First-principles data

| compound | symmetry | case | theory | remark | result |
|---|---|---|---|---|---|
| CoSi2(111) (bare, Si-Co-Si termination) | - | (dimethylamino)trimethylsilane adsorbed, A = 1.10 nm² per cell | r²SCAN+rVV10 | not checked against measurements | E_ads of the molecule (negative = bound) -1.11 eV |
| isolated neutral As–Br atom pair | - | lowest-energy electronic solution found, vs. two non-interacting atoms | scalar-relativistic MP2 | not checked against measurements | interaction energy ΔE_int at 1.2 Å 57.49 eV; interaction energy ΔE_int at 1.3 Å 37.07 eV; interaction energy ΔE_int at 1.4 Å 23.24 eV; interaction energy ΔE_int at 1.5 Å 13.92 eV; interaction energy ΔE_int at 1.6 Å 7.699 eV; interaction energy ΔE_int at 1.8 Å 0.948 eV |
| clean Mo(110) surface | - | Ti atom (in C6H18N3Ti; bonded to 3 N, and to 2 Mo of the surface) of the adsorbed product of the step Ti(NMe2)4 → Ti(NMe2)3* + NMe2*, θ = 0.89 nm⁻² | r²SCAN ΔSCF on r²SCAN+rVV10 geometries | not checked against measurements; the product may have lower forms; less sure for a transition metal in a compound | core-level Ti 2p3/2 binding-energy shift (relative to Ti bonded to 4 N in gaseous Ti(NMe2)4, after adding the adsorbate-free surface's work function) -1.53 eV; initial-state part of the Ti 2p3/2 shift (relative to Ti bonded to 4 N in gaseous Ti(NMe2)4, after adding the adsorbate-free surface's work function) 1.43 eV; final-state (screening) part of the Ti 2p3/2 shift (relative to Ti bonded to 4 N in gaseous Ti(NMe2)4, after adding the adsorbate-free surface's work function) -2.96 eV |
| pentatitanium trisilicide | P63/mcm | Ti on the Si site (Ti_Si) | PBEsol + dilute-defect thermodynamics | not checked against measurements | effective formation energy at 300 °C in the stoichiometric crystal 1.45 eV; effective formation energy at 300 °C with 0.2 at.% excess Si 3.76 eV; effective formation energy at 300 °C with 0.2 at.% excess Ti 0.00 eV |
| conversion of the ring substituent C(C)(CH3) to C(C)(CH2) in adsorbed cyclo[C(C(C)(CH3))CHCC(C)CHCH], with release of H* onto Ru(10-11) | - | - | optB88-vdW//rev-vdW-DF2 | the same calculation in rev-vdW-DF2 missed its lab check | Ea from the adsorbed reactant 0.98 eV |
| Rh(C2H4)⁻ + C2H4 channel of dissociative attachment to Rh(C2H4)2 in the gas phase | - | - | CCSD(T)//ωB97X-D3(BJ) | not checked against measurements | Eth (thermochemical, 0 K) 0.90 eV |
| gas-phase reaction PH3 + H2O → PH2(OH) + H2 | - | - | ωB97M(2)//PBE0-D3(BJ) | not checked against measurements | enthalpy of reaction at 298 K 32.1 kJ/mol |
| clean Cu(111) surface | - | reaction MoCp2H2 → C10H11Mo* + H* (by C-H scission; MoCp2H2 = bis(cyclopentadienyl)dihydridomolybdenum), A = 0.88 nm² per cell | RPBE//r²SCAN+rVV10 | not checked against measurements | final-state energy with products adsorbed, relative to reactants at infinite separation 0.78 eV |
| (10-14) MgCl2 surface | - | reaction Mg* + 2 Cl* + 2 HI(g) → Mg vacancy + MgI2(g) + 2 HCl(g) at a top Mg atom (originally bonded to 5 Cl), surface area of 1.56 nm² per cell | rev-vdW-DF2//r²SCAN+rVV10 | r2SCAN+rVV10 missed its lab check on which materials etch | net reaction energy per atom removed 2.98 eV |
| wurtzite GaN | P63mc | Li on Ga's site, charge 0, spin 1, about Cs symmetry, nucleus: Ga with 4 N at 1.92 to 1.94 Å, 1.94 Å from the atom with the most spin, mean of 3 alike | HSE | the isotropic part lacks core polarization | A_iso(⁶⁹Ga) -51.8 MHz; axial hyperfine coupling constant b of ⁶⁹Ga (with A∥ = a + 2b) 0.69 MHz |
| clean Si0.5Ge0.5(001)-2×1 | - | band of the bend of SiH bonded to two Cl and Si (the higher in wavenumber of 2 such; one mode per cell) at the reacting site after the step SiH2Cl2(g) → SiHCl2* + H* (at the two atoms of one dimer (bare Si and bare Si)), in-plane cell area of 2.5 nm² | rev-vdW-DF2 | not checked against measurements; the product may have lower forms | IR intensity per cell with the field normal to the surface 1.1 km/mol |
| interstitial B at the Si-terminated CoSi2(111)/Ta-terminated WC-type TaN(0001) coincidence interface | - | 1 solute per 0.86 nm², 7:12 surface unit cell match, twist angle 10.9°, TaN strain -2.2% and -2.2% | r²SCAN | not checked against measurements; an idealized interface, with no sites tried inside the TaN; the conductor would break within itself first | fracture-surface segregation energy of an interstitial solute relative to bulk CoSi2, solute on the TaN side (negative if bound) -2.24 eV |
| SiClN(CH3)2 adsorbed on Si-terminated ZrSi2(021) (axes c < a < b) | - | - | rev-vdW-DF2 | - | nearest-neighbour distance from adsorbate Si to surface Si 2.35 Å; minimum adsorbate–surface Si–Zr distance 2.98 Å; internal C-N bond length of the adsorbate 1.48 Å; internal N-Si bond length of the adsorbate 1.79 Å; internal Si-Cl bond length of the adsorbate 2.11 Å |
| aqueous cleavage of the Si-O bond of Si(CH3)3-OSi(OH)3 (a cluster model of a silylated oxide or low-k film) by HF with H3PO4 | - | extra explicit H2O: 3, etchant: 1 mol/L, preassociated, pathway: direct, no adduct | ωB97M-V/SMD//B3LYP-D4 | this method missed its lab check | ΔG‡(25 °C, largest rise from reactants or any earlier minimum) 91.4 kJ/mol; log10 of the per-bond transition state theory rate in s⁻¹ at 25 °C with 1 M preformed etchant complex -3.2 |
| reaction intermediate of Nb(CH3O)5 + SiH2Cl2 → Nb(CH3O)4Cl + SiH2ClOCH3 (ligand exchange, gas phase) | - | singlet, with both the reactant and the product bonds | PW6B95-D3(BJ)//ωB97X-D3(BJ) | not checked against measurements | enthalpy minus the summed enthalpies of the isolated reactants, all at 298 K -42.5 kJ/mol |
| β-silicon nitride | - | Si on the N site (Si_N), on N bonded to 3 Si at 1.73 Å on average, magnetization 0 μB per cell at charge +1 and 1 μB per cell at charge 0 | DD-r²SCAN | one charge is never the lowest (negative U); such values missed their lab check | luminescence band width at 0 K for capture of an electron by the defect with charge +1 0.51 eV; free-to-bound emission linewidth at 0 K (hole capture in charge state 0) 0.44 eV |
| h-boron nitride | P63/mmc | C interstitial (C_i), Δμi = 0 for all elements, relative to the elemental phases | rev-vdW-DF2 with HSE06 band edges | a lower state may be missing; not checked against measurements | defect formation energy with EF halfway between the VBM and CBM 6.53 eV; ground-state defect charge for EF − EV = Eg/2 -1 e |
| a-SiO2 slab with 4.1 surface OH per nm² | - | reaction CH3O3S* + H* → MeSO3H at a full inhibitor layer of methanesulfonic acid (bound by MeSO3H + OH* → CH3SO3* + H2O; 3.4 per nm²), A = 1.45 nm² per cell | transition-state theory on optB88-vdW//r²SCAN+rVV10 | r2SCAN+rVV10 missed its lab check on layers' densities and losses; one patch of a glass that a learned potential made; the adsorbed product is no minimum; the loss may only thin the layer; the products lie above the transition state; the slab has a lower form | log₁₀ of the net reaction rate per surface site (s⁻¹) at 150 °C, side reactions ignored -4.9; log₁₀ of the net reaction rate per surface site (s⁻¹) at 250 °C, side reactions ignored -0.5; log₁₀ of the net reaction rate per surface site (s⁻¹) at 350 °C, side reactions ignored 2.5; log₁₀ of the net reaction rate per surface site (s⁻¹) at 450 °C, side reactions ignored 4.6 |
| Ni(100) (FM state) with P on one Ni site 5.2 Å deep | - | - | rev-vdW-DF2 | this method missed its lab check on pure metals | substitutional formation energy E_f (μ_P from gaseous PH3 minus 3/2 H2, μ_Ni from ferromagnetic solid Ni) -1.31 eV |
| clean Co(0001) surface | - | reaction HfCl4 → HfCl3* + Cl* at a full inhibitor layer of butanethiol (bound by BuSH → C4H9S* + ½ H2; 6.1 per nm²), 10 Pa gas pressure, 1.47 nm² cell | transition-state theory on rev-vdW-DF2//r²SCAN+rVV10 | not checked against measurements; an inhibitor lifts off the surface, over an unknown barrier; from a constrained structure, not a true saddle; includes a rearrangement of the surface; the final products' energy is unknown; with estimated vibrations | log₁₀ of the net reaction rate per surface site (s⁻¹) at 150 °C, side reactions ignored -28.1; log₁₀ of the net reaction rate per surface site (s⁻¹) at 250 °C, side reactions ignored -22.8; log₁₀ of the net reaction rate per surface site (s⁻¹) at 350 °C, side reactions ignored -19.2 |
| GaN:Be (P63mc, [Be] = 2.7×10²¹ cm⁻³, 6.25% of Ga sites) | - | periodic neutral impurities, r2SCAN lattice of the undoped host, spin-orbit coupling neglected | HSE06 on r²SCAN geometries | not checked against measurements | shift of the valence band maximum on doping, referenced to the host atomic cores 0.273 eV; unfolded spectral weight of the valence band maximum 91 %; Be contribution to the valence band maximum 0.9 %; ΔE_CBM (doped minus undoped, host cores aligned) 0.169 eV; spectral weight retained by the conduction band edge 99 %; beryllium character of the conduction band edge 0.9 % |
| monoclinic hafnium dioxide | P21/c | H interstitial neighboring a substitutional F impurity at the O site (H_i–F_O), charge +1, spin 1/2, on the O site with 3 Hf at a mean 2.08 Å, about C1 symmetry, nucleus: Hf with 7 O at 2.05 to 2.24 Å, 3.34 Å from the atom with the most spin | r²SCAN on HSE06 geometries | this charge is never the stable one | net spin within the atom's Voronoi cell 0.033 electrons |
| diamond cubic silicon | Fd-3m | Os interstitial (Os_i), charge 0, spin 1, about Td symmetry, nucleus: Si with 4 Si at 2.32 to 2.39 Å and 1 Os at 2.45 Å, 2.45 Å from the atom with the most spin, mean of 4 alike | PBEsol on HSE06 geometries | the isotropic part lacks core polarization | isotropic HFCC of ²⁹Si -8.02 MHz; b(²⁹Si) (A∥ = a + 2b) 4.41 MHz |
| Pt3Bi2S2 | I213 | r2SCAN structure | LAK + Boltzmann transport with a constant relaxation time | the same calculation in r2SCAN missed its lab check on Hall coefficients for a constant mean free path | low-field ordinary Hall constant at 295 K (positive if hole-like) 10.6 ×10⁻¹⁰ m³/C |